rhombohedral InRu4Zr3 (space group R-3m, No. 166) by anisotropic Eliashberg theory in r2SCAN => superconducting transition temperature from anisotropic Eliashberg theory in r2SCAN, including any correction for spin-orbit coupling 0.0 K
trigonal In2Se (space group P-3m1, No. 164) by anisotropic Eliashberg theory in r2SCAN => superconducting transition temperature from anisotropic Eliashberg theory in r2SCAN, including any correction for spin-orbit coupling 2.4 K
orthorhombic Ti3GeO (space group Cmcm, No. 63) by anisotropic Eliashberg theory in r2SCAN => superconducting transition temperature from anisotropic Eliashberg theory in r2SCAN, including any correction for spin-orbit coupling 1.0 K
hexagonal Ag5Sc (space group P-62m, No. 189) by anisotropic Eliashberg theory in r2SCAN => superconducting transition temperature from anisotropic Eliashberg theory in r2SCAN, including any correction for spin-orbit coupling 0.1 K
tetragonal Ti2CN (space group P4/mmm, No. 123) by anisotropic Eliashberg theory in r2SCAN => superconducting transition temperature from anisotropic Eliashberg theory in r2SCAN, including any correction for spin-orbit coupling 3.6 K
Sc5Ti3N8 (space group R-3m) by anisotropic Eliashberg theory in r2SCAN => superconducting transition temperature from anisotropic Eliashberg theory in r2SCAN, including any correction for spin-orbit coupling 0.7 K
TiNbB2 (space group Amm2) by anisotropic Eliashberg theory in r2SCAN => superconducting transition temperature from anisotropic Eliashberg theory in r2SCAN, including any correction for spin-orbit coupling 0.1 K
monoclinic Sc3LiS4 (space group C2/m, No. 12), spin-orbit: if heavy by anisotropic Eliashberg theory in r2SCAN => superconducting transition temperature from anisotropic Eliashberg theory in r2SCAN, including any correction for spin-orbit coupling 0.2 K
hexagonal InZr2N (space group P63/mmc, No. 194) by anisotropic Eliashberg theory in r2SCAN => superconducting transition temperature from anisotropic Eliashberg theory in r2SCAN, including any correction for spin-orbit coupling 0.5 K
rhombohedral Ti12Zr6O (space group R-3m, No. 166) by anisotropic Eliashberg theory in r2SCAN => superconducting transition temperature from anisotropic Eliashberg theory in r2SCAN, including any correction for spin-orbit coupling 3.2 K
orthorhombic Y5As4S (space group Immm, No. 71) by anisotropic Eliashberg theory in r2SCAN => superconducting transition temperature from anisotropic Eliashberg theory in r2SCAN, including any correction for spin-orbit coupling 0.0 K
rhombohedral Zr4CN3 (space group R-3m, No. 166) by anisotropic Eliashberg theory in r2SCAN => superconducting transition temperature from anisotropic Eliashberg theory in r2SCAN, including any correction for spin-orbit coupling 8.4 K
tetragonal Mo2PrSi2C (space group P4/mmm, No. 123) by anisotropic Eliashberg theory in r2SCAN => superconducting transition temperature from anisotropic Eliashberg theory in r2SCAN, including any correction for spin-orbit coupling 9.2 K
orthorhombic In4NiCa (space group Cmcm, No. 63) by anisotropic Eliashberg theory in r2SCAN => superconducting transition temperature from anisotropic Eliashberg theory in r2SCAN, including any correction for spin-orbit coupling 0.0 K
tetragonal RuNb8 (space group I4/mmm, No. 139) by anisotropic Eliashberg theory in r2SCAN => superconducting transition temperature from anisotropic Eliashberg theory in r2SCAN, including any correction for spin-orbit coupling 5.2 K
tetragonal In4Zr3Li (space group P4/mmm, No. 123) by anisotropic Eliashberg theory in r2SCAN => superconducting transition temperature from anisotropic Eliashberg theory in r2SCAN, including any correction for spin-orbit coupling 0.0 K
CaZr2Pd9 (space group P4/mmm) by anisotropic Eliashberg theory in r2SCAN => superconducting transition temperature from anisotropic Eliashberg theory in r2SCAN, including any correction for spin-orbit coupling 0.0 K
cubic NiP3 (space group Im-3, No. 204) by anisotropic Eliashberg theory in r2SCAN => superconducting transition temperature from anisotropic Eliashberg theory in r2SCAN, including any correction for spin-orbit coupling 5.2 K
antiperovskite InLa3O, spin-orbit: if heavy by anisotropic Eliashberg theory in r2SCAN => superconducting transition temperature from anisotropic Eliashberg theory in r2SCAN, including any correction for spin-orbit coupling 0.0 K
trigonal Pd2LaBaAs2 (space group P-3m1, No. 164) by anisotropic Eliashberg theory in r2SCAN => superconducting transition temperature from anisotropic Eliashberg theory in r2SCAN, including any correction for spin-orbit coupling 0.0 K
cubic ZnNi6Pr12 (space group Im-3, No. 204) by anisotropic Eliashberg theory in r2SCAN => superconducting transition temperature from anisotropic Eliashberg theory in r2SCAN, including any correction for spin-orbit coupling 1.7 K
CrB-type YSi by anisotropic Eliashberg theory in r2SCAN => superconducting transition temperature from anisotropic Eliashberg theory in r2SCAN, including any correction for spin-orbit coupling 0.0 K
orthorhombic Zn4La (space group Cmcm, No. 63) by anisotropic Eliashberg theory in r2SCAN => superconducting transition temperature from anisotropic Eliashberg theory in r2SCAN, including any correction for spin-orbit coupling 1.0 K
hexagonal BeCu4Nd (space group P-6m2, No. 187) by anisotropic Eliashberg theory in r2SCAN => superconducting transition temperature from anisotropic Eliashberg theory in r2SCAN, including any correction for spin-orbit coupling 2.1 K